r²SCAN gives a Zn atom (neighbours O at 1.93, 1.99, 1.99 and 2.06 Å; nearest metal Zn at 2.92 Å; 2.44 Å from the defect) at interstitial H (charge +1; as a hydroxyl; nearest metals Zn at 2.4 Å, Zn at 2.6 Å, In at 2.7 Å, In at 2.9 Å and In at 2.9 Å) in amorphous In-Zn oxide (In:Zn = 2:1) (remark: such values missed their lab check; a learned potential made the glass; the sign means little, as η is near 1) a quadrupole coupling C_Q of ⁶⁷Zn of -23.6 MHz and a field-gradient asymmetry η of 0.99. r²SCAN+rVV10 predicts that a bilayer of GaSe-type Ga2SeTe (Se-Ga-Ga-Te from the bottom) on ZrSe2 in AbC BaaB stacking (sites lettered from the bottom, anions in capitals, strained to a common lattice) (remark: not checked against measurements) has a valence band maximum relative to the vacuum above (at Γ) of -5.114 eV, a share of the valence band maximum on layer 1 from the bottom of 0.00 %, a share of the valence band maximum on layer 2 from the bottom of 100 %, a conduction band minimum relative to the vacuum above (at M) of -4.809 eV, a share of the conduction band minimum on layer 1 from the bottom of 99 % and a share of the conduction band minimum on layer 2 from the bottom of 1 %. PBE0-D3(BJ) on r²SCAN+rVV10 geometries predicts that the reaction Si-O + H2S → Si-SH + H-O of one molecule with one Si-O bond in SiO₂ glass with six Si atoms per OH group (represented by Si₃₆O₇₅H₆) (one representative site, d(Si–O) = 1.61 Å, ∠Si–O–Si = 150°, attacked Si bound to 4 O, leaving O to 2 Si) (remark: not checked against measurements; the glass is a bond-switching model) has an energy of the molecule beside the bond before it reacts (relative to the free gas and the empty glass) of -0.48 eV. r²SCAN predicts that the In–In complex (In_Ge–In_Ge) in Ge (germanium) (N↑ − N↓ equivalent to 1 μB at q = -1 and 0 μB at q = -2) (remark: the pair isn't bound at some charges; one charge would lose its carrier to a band; such values missed their lab check) has a relaxation energy (charge -1, from the geometry of charge -2) of 0.11 eV, a Huang Rhys factor (charge -1, from the geometry of charge -2) of 7.4, an effective phonon energy (charge -1, along the -1/-2 configuration coordinate) of 14 meV, a relaxation energy (charge -2, from the geometry of charge -1) of 0.12 eV, a Huang Rhys factor (charge -2, from the geometry of charge -1) of 7.8 and an effective phonon energy (charge -2, along the -1/-2 configuration coordinate) of 16 meV. PBEsol on HSE06 geometries gives the Y–C complex (Y_Zr–C_O) in monoclinic zirconium(IV) oxide (charge 0, spin 1/2, on the O site with 3 Zr at a mean 2.09 Å, about C1 symmetry, nucleus: Zr with 6 O at 2.09 to 2.31 Å and 1 C at 2.25 Å, 2.25 Å from the atom with the most spin) (remark: the isotropic part lacks core polarization) an axial ⁹¹Zr hyperfine coupling b (A∥ = a + 2b) of -1.51 MHz. RPBE predicts that WNi4 in I4/m (remark: not checked against measurements) has a Fermi surface area summed over both spins of 24.6 Å⁻², a mean Fermi velocity of 2.45 ×10⁵ m/s and a density of states at the Fermi level of 1.01 states/(eV atom). DD-RSH-CAM predicts that Cu incorporated on the Ga sublattice (Cu_Ga) in ordered Ga₀.₈₇₅Al₀.₁₂₅As in F4̄3m, cubic (alloy with ordered site occupancy, 4a crystallographic site with 4 adjacent arsenic atoms, 2.46 Å away on average) (remark: this charge state isn't settled) has a distance from the Cu atom to its nearest neighbour, As (charge +1) of 2.35 Å, a displacement of the Cu atom from the lattice site (charge +1) of 0.01 Å, a distance from the Cu atom to its nearest neighbour, As (charge -1) of 2.42 Å, a displacement of the Cu atom from the lattice site (charge -1) of 0.03 Å, a distance from the Cu atom to its nearest neighbour, As (charge -2) of 2.37 Å and a displacement of the Cu atom from the lattice site (charge -2) of 0.02 Å. HSE predicts that oxygen vacancy (V_O) in the vicinity of the HfO₂/GaN(0001) interface (N-face (0001̄) GaN/a-HfO₂ interface 2, site 2.1 Å into the HfO₂, bonded to 3 Hf) (remark: one site in one model; shallow levels aren't counted; a lower structure may be missing) has a stable charge with the Fermi level at the VBM of GaN of 2 e and a stable charge with the Fermi level at the CBM of GaN of 0.00 e.